First-principles data

Compound & System & Method & Remark & E$_{HOMO}$ − E$_{vac}$ of the slab before reaction [eV] & Slab conduction band minimum (CBM) including surface states, relative to vacuum, before reaction [eV] \\
\hline
(100) germanium with a 2×1 dimer reconstruction and every dimer atom singly F-terminated & etch step (*Ge)2(*GeF)GeF + HCl(g) → (*Ge)2GeClF + *GeHF (HCl breaking the Ge-Ge dimer bond), 1.28 nm² cell & r²SCAN+rVV10 & its k-points omit Γ, so the gap may be too wide & -7.30 & -5.94 \\
F-terminated Si(111) (one F per surface Si atom) & etch step (*Si)SiF3 + Cl2(g) → *SiCl + SiClF3(g) (Cl2 breaking the last Si-Si back bond; once the site has reacted with 2 F2), 1.15 nm² cell & r²SCAN+rVV10 & an adsorbed atom starts beneath the surface; its k-points omit Γ, so the gap may be too wide & -7.05 & -5.55 \\